Calculated properties

crystal  space group  system  method  DOS within ~0.4 eV of E_F [states/eV per atom]
Pt3NaO4  Pm-3n  palladium incorporated on the platinum sublattice, 1 in 12  DFT (PBEsol)  0.281
Pd9WMg2  P4/mmm  -  BLYP  0.679
CoZr6As2  P31m  neutral cobalt self-interstitial, 27-atom cell  AM05  0.829
Cu10ZrSc  Pmmm  neutral boron in an interstitial position, 24-atom cell  optPBE-vdW  0.552